{"formula": "bare, unpassivated (110) InP", "case": "surface P atom (bonded to 3 In, and to O of the adsorbate; 0.1 Å below the adsorbate-free surface's top heavy atom) beside adsorbed atomic O, at a coverage of 0.68/nm²", "xc": "PBEsol ΔSCF on r2SCAN+rVV10 geometries", "remark": "its lab check passed, but had no case like this", "E_B(P 2p3/2) (adsorbate-free surface E_vac = 0, calibrated to one experimental line) [eV]": 134.68, "P 2p3/2 BE shift from the substrate signal [eV]": 1.17}
{"formula": "parallel bilayer of MgBr2 on SnSe2 with its upper layer shifted 5/12 of the cell's long diagonal from AbC CaB stacking", "case": "sites lettered from the bottom, anions upper-case, strained to a shared lattice, AbC AbC at 1/3", "xc": "r2SCAN+rVV10", "remark": "not checked against measurements", "ΔE relative to AbC AbC stacking [meV per unit cell]": 7.19, "van der Waals gap (distance between facing atomic planes) [Å]": 3.343, "potential step (top vacuum minus bottom vacuum) [mV]": 111.6}
{"formula": "N1 Ta1", "sg": "P-6m2", "case": "brittle cleavage along a (10-10) sheet of Al solutes occupying Ta lattice sites, WC-type structure, 2.95 Al per nm² or 1 per 4 primitive surface cells, neutral cell, cleaved between planes 1.70 Å apart, N-terminated on one side and Ta-terminated on the other", "xc": "r2SCAN", "remark": "r2SCAN probably overstates the clean faces' magnetism", "unrelaxed separation energy at an opening displacement of 0.25 Å [J/m^2]": 0.607, "unrelaxed separation energy at an opening displacement of 0.45 Å [J/m^2]": 1.518, "unrelaxed separation energy at an opening displacement of 0.5 Å [J/m^2]": 1.766, "unrelaxed separation energy at an opening displacement of 0.65 Å [J/m^2]": 2.499, "unrelaxed separation energy at an opening displacement of 0.9 Å [J/m^2]": 3.537, "unrelaxed separation energy at an opening displacement of 1.4 Å [J/m^2]": 4.692}
{"formula": "VSi2", "sg": "P6222", "case": "C migration by the interstitial mechanism, in the fastest direction, within the (001) plane", "xc": "PBEsol + harmonic transition-state theory on rescaled r2SCAN geometries and vibrations", "remark": "not checked against measurements; reaching this path from the most stable site may cost more", "log10 of the diffusion coefficient in m²/s at 100 °C": -21.0, "log10 of the diffusion coefficient in m²/s at 400 °C": -14.5, "log10 of the diffusion coefficient in m²/s at 800 °C": -11.4, "activation energy for diffusion from the Arrhenius slope at 400 °C [eV]": 1.09, "common logarithm of the diffusion frequency factor D₀ in m²/s at 400 °C": -6.3}